{"compound": "amorphous GaZnO_x (Ga/Zn = 1/5)", "system": "Zn atom (bonded to 4 O at 1.91 to 2.04 Å), defect-free, quenched sample 2", "method": "r2SCAN with semicore states", "remark": "such values missed their lab check; a learned potential made the glass", "⁶⁷Zn quadrupole coupling constant (C_Q) [MHz]": 24.0}
{"compound": "amorphous InGaZnO4", "system": "Zn atom (bonded to 3 O; to 4 O without the defect; 3.80 Å from the defect) at an O vacancy holding two H (charge 0; as two H on metals; the missing O was bonded to 1 In, 1 Ga and 1 Zn; nearest metals Ga at 1.9 Å, Zn at 2.3 Å, In at 2.5 Å, Ga at 2.8 Å and Ga at 3.1 Å)", "method": "LAK on r2SCAN geometries", "remark": "such values missed their lab check; a learned potential made the glass; includes a lasting rearrangement of the glass", "⁶⁷Zn quadrupole coupling constant (C_Q) [MHz]": 56.4}